Computed values

| Compound | System | Functional | Remark | Result |
|---|---|---|---|---|
| the reaction BOC(CH3)(CHC(CH3)(O))* → acac* + B* on Rh(100) | acac: acetylacetonate | rev-vdW-DF2 | - | B-O bond length in the transition state (breaking bond) 2.08 Å; abs(ν_imag) at the TS, rigid slab 247 cm⁻¹; net QTAIM charge on the adsorbate in the transition state -0.39 e; ZPVE correction to the forward barrier height -0.04 eV |
| β-Si₃N₄(0001) with NH₂ and NH coverages of 6.0 and 6.0 nm⁻² | etch step (*N)2(*NH)Hf(NH2) + HF(g) → (*N)2(*NH)HfF + NH3(g) (HF replacing NH2; Hf in place of the reacting Si atom; the site also has a dative bond to *NH), 1.50 nm² slab model | HSE06-D3(BJ)//r2SCAN+rVV10 | r2SCAN+rVV10 missed its lab check on barriers; a higher saddle may lie on the way; the saddle covers only a later part of the step; the saddle may be that of another motion | activation energy Ea referenced to the path's starting point 0.20 eV; ETS (relative to separated reactants) -1.53 eV; overall energy barrier (largest increase from any state to a subsequent one, including desorption) 0.47 eV |
| 3C-SiC | magnesium on the silicon site, 3C polytype, charge -1, spin 1/2, about C3v symmetry, nucleus: Mg with 4 C at 2.06 to 2.20 Å, part of the defect, 2.2 Å from the atom with the most spin | r2SCAN on HSE06 geometries | the isotropic part lacks core polarization | isotropic part of the ²⁵Mg hyperfine tensor 4.63 MHz; ²⁵Mg axial hyperfine parameter b (A∥ = a + 2b) -3.15 MHz |
| dissociation of adsorbed IrF₆ into adsorbed IrF₅ and F on Al-precovered Ir(211) (3.7 Al atoms per nm²) | lateral cell area: 1.09 nm² | r2SCAN+rVV10//rev-vdW-DF2 | the same calculation in rev-vdW-DF2 missed its lab check on clean surfaces' barriers; the surface itself rearranges; it may split as it lands | ETS − EIS, with the adsorbed reactant as initial state 0.05 eV |
| atomic Si adsorbed on Pt(111) | - | r2SCAN+rVV10//rev-vdW-DF2 | the same calculation in rev-vdW-DF2 missed its lab check | formation energy w.r.t. SiH₄(g) + H₂(g) -1.94 eV |
| transition state of the gas-phase protolysis MoCp2Cl2 + HI → MoCpCl2I + CpH | elementary reaction 2 of 2 in the spin-singlet route | ωB97X-D3(BJ) | - | distance between the H and C atoms that become bonded in the reaction 1.10 Å; H–C Mayer BO (bond made in the reaction) 0.89 |
| amorphous Ga-Zn oxide (Ga:Zn = 1:5) | O atom (bonded to 1 Ga and 2 Zn; 2.57 Å from the defect) at interstitial H (charge -1; as H on metal; nearest metals Zn at 1.6 Å, Zn at 1.6 Å, Zn at 2.8 Å, Zn at 2.9 Å and Zn at 3.2 Å) | LAK on r2SCAN geometries | such values missed their lab check; a learned potential made the glass; usually not the lowest form at this charge; includes a lasting rearrangement of the glass | nuclear quadrupole coupling constant C_Q of ¹⁷O 4.36 MHz |
| thermal ALD of Ni2Si on Ni-terminated δ-Ni2Si(100) (axes b < a < c) from Ni(PF3)4, then Si3H8 | doses: 10 Pa for 2 s then 100 Pa for 10 s, with 5 s purges | a mean-field microkinetic model on optB88-vdW//rev-vdW-DF2 (worse than guessing on published processes) | this model missed its lab check; growth from the precursor alone may be false; saturation is unsure, as dense layers rebuild the surface; unlimited, CVD-like growth from an endless supply of gas, off the film's composition; not yet steady | net growth per cycle of nickel at a deposition temperature of 400 °C 0.69 atoms/nm²; net growth per cycle of silicon at a deposition temperature of 400 °C 1.4 atoms/nm² |